DFT results

boron nitride (F-43m, cubic), H in an interstitial position paired with a B vacancy defect, charge 0, spin 1, about C3v symmetry, nucleus: B with 4 N at 1.56 Å, 2.89 Å from the atom with the most spin, mean of 3 alike | hybrid DFT (HSE06) (remark: in a test radical the isotropic part was over 25% off the all-electron value) | isotropic ¹¹B hyperfine coupling a: -1.15 MHz | axial ¹¹B hyperfine coupling b (A∥ = a + 2b): 0.37 MHz